Computed values

GaAl$_{2}$MoTe$_{6}$ (P1, no. 1); r2SCAN+rVV10; formation energy per atom: -0.40 eV per atom
PtHfIrO6 (Pm); r2SCAN; formation energy per atom: -1.72 eV per atom
Y$_{2}$CuFeO$_{5}$ (P31m, no. 157); r2SCAN+U; formation energy per atom: -2.76 eV per atom
Mn5Si3-type Zr$_{5}$Si$_{3}$ (P6$_{3}$/mcm, no. 193); r2SCAN; formation energy per atom: -0.87 eV per atom [experimental value: formation enthalpy -146.7 kcal/mol (298 K)]
SrCoPd (P2$_{1}$/m, no. 11); r2SCAN; formation energy per atom: -0.36 eV per atom
Ho$_{4}$Ga$_{2}$AlSi$_{2}$ (Cmcm, no. 63); r2SCAN; formation energy per atom: -0.77 eV per atom
Ca11La3Sm2O14 (P4mm); r2SCAN0; formation energy per atom: -2.95 eV per atom
In$_{2}$WO$_{3}$ (P$\bar{1}$, no. 2); r2SCAN; formation energy per atom: -1.53 eV per atom
SrOs$_{2}$O$_{6}$ (P$\bar{3}$1m, no. 162); r2SCAN; formation energy per atom: -1.67 eV per atom
Rb$_{5}$ZnGeBr$_{3}$ (P$\bar{6}$2m, no. 189); r2SCAN; formation energy per atom: -1.07 eV per atom
BeWO$_{4}$ (F$\bar{4}$3m, no. 216); r2SCAN; formation energy per atom: -2.49 eV per atom
SnSF$_{2}$ (P3m1, no. 156); r2SCAN+rVV10; formation energy per atom: -1.75 eV per atom
Bi2InTe3 (R-3m); r2SCAN+rVV10; formation energy per atom: -0.29 eV per atom
Cu$_{2}$Ga$_{5}$O$_{2}$N (Cmm2, no. 35); r2SCAN; formation energy per atom: -0.69 eV per atom
YC (I4/mmm, no. 139), NM calculation; r2SCAN+rVV10; formation energy per atom: -0.18 eV per atom
CuGaAl$_{2}$O$_{5}$ (Pmmm, no. 47); r2SCAN; formation energy per atom: -2.36 eV per atom
ZrTi$_{3}$Mn$_{8}$ (P3m1, no. 156); PBEsol; formation energy per atom: -0.24 eV per atom
CrMnAsF (Pmmn); r2SCAN+rVV10; formation energy per atom: -1.24 eV per atom
Ga7B3 (C2/m); r2SCAN; formation energy per atom: 0.08 eV per atom
ZnAl$_{2}$SiN$_{4}$ (I$\bar{4}$2m, no. 121); r2SCAN; formation energy per atom: -1.29 eV per atom
MnPdGa$_{4}$ (P4$_{2}$/mmc, no. 131); r2SCAN; formation energy per atom: -0.28 eV per atom
Hg$_{4}$Po$_{3}$Te (P3$_{1}$21, no. 152); r2SCAN+rVV10; formation energy per atom: -0.07 eV per atom
TiMn$_{2}$Rh (P4/mmm, no. 123); r2SCAN; formation energy per atom: -0.38 eV per atom
Cs$_{2}$KFeF$_{6}$ (Fm$\bar{3}$m, no. 225); r2SCAN+U; formation energy per atom: -2.98 eV per atom
CsNiO$_{2}$ (C2/m, no. 12); r2SCAN; formation energy per atom: -1.33 eV per atom
LuAl$_{3}$O$_{6}$ (Cmcm, no. 63); r2SCAN; formation energy per atom: -3.36 eV per atom
Cr2FeP3 (Pnma); r2SCAN; formation energy per atom: -0.48 eV per atom
HfMo$_{2}$Mn (P4mm, no. 99); r2SCAN; formation energy per atom: 0.00 eV per atom
Na2Li4Co2O5 (Pmn21); r2SCAN+U; formation energy per atom: -1.60 eV per atom
CaMnAl2O6 (P21); r2SCAN+U; formation energy per atom: -2.97 eV per atom
GaHfF$_{7}$ (P$\bar{1}$, no. 2); r2SCAN+rVV10; formation energy per atom: -3.58 eV per atom
Sr$_{2}$ZrSe$_{4}$ (Pbcn, no. 60); r2SCAN; formation energy per atom: -1.98 eV per atom